First-principles data

| formula | system | method | remark | result |
|---|---|---|---|---|
| BCl3 adsorbed on the bare a-InGaZnO4 surface (a = amorphous) | coverage 0.86 per nm², reacted: split into BCl2 (on O and Zn) and Cl (on Ga), 1 B-Cl bond opened | ωB97M-V//r2SCAN+rVV10 | not checked against measurements; one small patch, and a learned potential made the glass; other products may be lower | E_ads for reactive adsorption from the gas phase (negative if exothermic) -3.36 eV |
| amorphous Al2O3 with 7.2 OH per nm² | Mo(CO)6 adsorbed on a full inhibitor layer of (dimethylamino)trimethylsilane (bound by SiMe3(NMe2) + H* → SiC3H9* + C2H7N; 2.7 per nm²), less one molecule per cell,, 1.11 nm² cell | r2SCAN+rVV10 | one patch of a glass that a learned potential made; the slab has a lower form | shortest distance from the molecule's O to the surface's H 2.27 Å; height of the precursor's Mo relative to the undisturbed layer's topmost non-H atom 0.0 Å; net Bader charge of the adsorbed molecule -0.04 e |